Computed values

formula, space group, expt., method, theoretical band gap [eV]
β-Ga2Se3, Cc, "band gap 1.98 eV (β, 300 K, indirect, optical absorption)", HSE06, 2.1
rhombohedral Al2CaO7Sb2, R32, -, HSE06, 4.4
monoclinic Br24Cs16Hg7I8Zn, Cm, -, HSEsol, 3.6
monoclinic CO32Sn3Ti12, C2, -, r2SCANh, 3.8